Computed values

Crystal, Symmetry, Method, Frequency of the most intense IR-active phonon [1/cm], Intensity of the strongest IR band [km/mol], Total IR intensity [km/mol], Largest ω_LO among the polar modes [1/cm]
gamma-CuMoO4, P-1, r2SCAN and HSE06, 565, 1921, 5660, 1009
tetragonal Zn4BeS5, I-4m2, r2SCAN, 427, 1236, 3530, 581
triclinic AgMgF6, P-1, r2SCAN and HSE06, 500, 734, 2237, 640
triclinic MnIn(BO3)2, P-1, r2SCAN+U and HSE06, 1186, 3060, 9078, 1419
orthorhombic CsAuSe, Cmcm, r2SCAN+rVV10 and r2SCAN, 225, 49.6, 139, 240
triclinic KSmHP3O10, P-1, r2SCAN, 2796, 4142, 14446, 2867
LaP3O9·3H2O, P-6, r2SCAN, 1024, 3485, 15577, 3738
tetragonal CaCrF4, I4/mcm, r2SCAN+U and HSE06, 308, 418, 1554, 582
orthorhombic Li2O (dilithium oxide), Pnma, r2SCAN, 295, 362, 1435, 747
tetragonal Ag2MgSnTe4, I-42m, r2SCAN+rVV10 and r2SCAN, 229, 509, 1076, 260
beta-dimagnesium diphosphate, -, r2SCAN, 1080, 1603, 8278, 1244
trigonal SrAg2Se2, P-3m1, r2SCAN+rVV10 and r2SCAN, 140, 448, 756, 191
orthorhombic Y3BO6 (yttrium oxyborate), Cmc21, r2SCAN, 815, 1214, 9097, 929
tetragonal CaLaMo2O8, I-4, r2SCAN+U and HSE06, 665, 3212, 11332, 884
rhombohedral CoAuS2, R-3m, r2SCAN, 428, 25.6, 38.6, 430
orthorhombic C2H8Cl2MnN4O2, Iba2, r2SCAN+rVV10 and HSE06, 3359, 1652, 12075, 3642
Dion–Jacobson layered perovskite CsBiNb2O7, -, r2SCAN, 238, 2023, 14215, 945
monoclinic CoFeF4, P21/c, r2SCAN+U and HSE06, 415, 328, 1397, 539
orthorhombic LiAlB14, Imma, r2SCAN, 339, 856, 4185, 1065
monoclinic LaZrF7, P21, r2SCAN, 478, 850, 3777, 621
tetragonal SrLa2Cu2O6, I4/mmm, r2SCAN and HSE06, 614, 1837, 7924, 683
orthorhombic BaGa2O4 (barium gallate), Ama2, r2SCAN, 681, 457, 3905, 812
cubic Ba2CrSbO6, Fm-3m, r2SCAN+U and HSE06, 286, 5183, 9632, 711
triclinic Na2V(SO4)F3, P-1, r2SCAN+U and HSE06, 1016, 739, 5050, 1253
ZnNiFe4O8, R3m, r2SCAN+U and HSE06, 338, 2676, 10812, 684
tetragonal ZnGaAlTe4, I-4, r2SCAN+rVV10 and r2SCAN, 300, 536, 1415, 334
triclinic C16H12CoN8, P-1, r2SCAN+rVV10 and HSE06, 2243, 5689, 12441, 3516
SrTi(BO3)2, R-3, r2SCAN, 1211, 7617, 13711, 1400
β-Na2S2, P63/mmc, r2SCAN, 231, 236, 494, 280
monoclinic Ca3CoIrO6, C2/c, r2SCAN+U and HSE06, 556, 935, 7207, 697
Ca2MgAs2, Cmc21, r2SCAN+rVV10 and r2SCAN, 192, 449, 1780, 334
hexagonal La(OH)3, P63/m, r2SCAN, 114, 1310, 2961, 3799